Computed values

ABC-type thermal ALD of TiAl (A = TiCl₄, B = AlCl₃, C = H₂) on the Al-terminated γ-TiAl(110) surface, doses: 10 Pa for 2 s then 100 Pa for 10 s then 100 Pa for 10 s, with 5 s purges
functional: a mean-field microkinetic model on r2SCAN+rVV10//rev-vdW-DF2 (worse than guessing on published processes)
remark: this model missed its lab check; saturation is unsure, as dense layers rebuild the surface; the slab's lower magnetic state isn't used; etching; that may be false, as this functional puts deposition too far uphill; the amount may depend on the film's assumed reach
net Al growth per cycle (300 °C): -7.5 atoms/nm²
net Ti growth per cycle (300 °C): -7.5 atoms/nm²
net Al growth per cycle (400 °C): -7.5 atoms/nm²
net Ti growth per cycle (400 °C): -7.5 atoms/nm²

ABC-type thermal CoAl ALD on Al/Co-terminated CoAl(110) (A = CoCl₂, B = Al(N(CH₃)₂)3, C = H₂), doses: 10 Pa for 2 s then 100 Pa for 10 s then 100 Pa for 10 s, with 5 s purges
functional: a mean-field microkinetic model on r2SCAN+rVV10//rev-vdW-DF2 (worse than guessing on published processes)
remark: this model missed its lab check; growth from the precursor alone may be false; the slab's lower magnetic state isn't used; self-limited growth, off the film's composition, with solid C favoured
net Al growth per cycle (100 °C): 0.00 atoms/nm²
net Co growth per cycle (100 °C): 5.5 atoms/nm²

thermal ALD of RuAl on Al-terminated RuAl(100) from Ru(acac)2(CO)2, then AlH3(N(CH3)3), doses: 10 Pa for 2 s then 100 Pa for 10 s, with 5 s purges, acac: acetylacetonate
functional: a mean-field microkinetic model on rev-vdW-DF2 (worse than guessing on published processes)
remark: this model missed its lab check; the model has no sink for the precursor's carbon, so any that stays limits growth; some by-products' volatility is assumed; no growth of RuAl, with solid Al2O3 favoured; that may be false, as this functional puts deposition too far uphill; not yet steady
net Al growth per cycle (100 °C): 0.0058 atoms/nm²
net Ru growth per cycle (100 °C): 0.00 atoms/nm²

thermal ALD of Al3Sc on Al/Sc-terminated Al3Sc(111) from ScCp2Cl, then Al(CH3)3, doses: 10 Pa for 2 s then 100 Pa for 10 s, with 5 s purges
functional: a mean-field microkinetic model on RPBE//rev-vdW-DF2 (worse than guessing on published processes)
remark: this model missed its lab check; the model has no sink for the precursor's carbon, so any that stays limits growth; no growth of Al3Sc, with solid C favoured; that may be false, as this functional puts deposition too far uphill; the co-reactant alone keeps depositing its own metal; not yet steady
net Al growth per cycle (300 °C): 0.65 atoms/nm²
net Sc growth per cycle (300 °C): 0.00 atoms/nm²

thermal ALD of Al3Ti on Al-terminated Al3Ti(110) from TiCpCl3, then Al(CH3)3, doses: 10 Pa for 2 s then 100 Pa for 10 s, with 5 s purges
functional: a mean-field microkinetic model on r2SCAN+rVV10//rev-vdW-DF2 (worse than guessing on published processes)
remark: this model missed its lab check; the model has no sink for the precursor's carbon, so any that stays limits growth; saturation is unsure, as dense layers rebuild the surface; no growth of Al3Ti, with solid C favoured; that may be false, as this functional puts deposition too far uphill; not yet steady
net Al growth per cycle (200 °C): 0.023 atoms/nm²
net Ti growth per cycle (200 °C): 0.00 atoms/nm²

thermal ALD of NiAl on Al/Ni-terminated NiAl(110) from Ni(PF3)4, then AlH(CH3)2, doses: 10 Pa for 2 s then 100 Pa for 10 s, with 5 s purges
functional: a mean-field microkinetic model on rev-vdW-DF2 (worse than guessing on published processes)
remark: this model missed its lab check; saturation is unsure, as dense layers rebuild the surface; no growth of NiAl, with solid C favoured; that may be false, as this functional puts deposition too far uphill
net Al growth per cycle (100 °C): 0.00 atoms/nm²
net Ni growth per cycle (100 °C): 0.00 atoms/nm²

thermal-mode ALD of IrAl, step 1 Ir(CH₂CHCH₂)₃, step 2 AlCl₃, step 3 H₂, on the IrAl(110) growth surface with both Al and Ir in the terminating layer, doses: 10 Pa for 2 s then 100 Pa for 10 s then 100 Pa for 10 s, with 5 s purges
functional: a mean-field microkinetic model on optB88-vdW//rev-vdW-DF2 (worse than guessing on published processes)
remark: this model missed its lab check; the model has no sink for the precursor's carbon, so any that stays limits growth; self-limited growth, off the film's composition
net Al growth per cycle (200 °C): 0.015 atoms/nm²
net Ir growth per cycle (200 °C): 1.3 atoms/nm²
net Al growth per cycle (400 °C): 0.58 atoms/nm²
net Ir growth per cycle (400 °C): 0.94 atoms/nm²

thermal ALD of RhAl on Al/Rh-terminated RhAl(110) from Rh(acac)(CO)2, then Al(CH3CH(CH2)CH3)3, doses: 10 Pa for 2 s then 100 Pa for 10 s, with 5 s purges, acac: acetylacetonate
functional: a mean-field microkinetic model on rev-vdW-DF2 (worse than guessing on published processes)
remark: this model missed its lab check; the model has no sink for the precursor's carbon, so any that stays limits growth; saturation is unsure, as dense layers rebuild the surface; no growth of RhAl, with solid C favoured; that may be false, as this functional puts deposition too far uphill
net Al growth per cycle (100 °C): 0.00 atoms/nm²
net Rh growth per cycle (100 °C): 0.00 atoms/nm²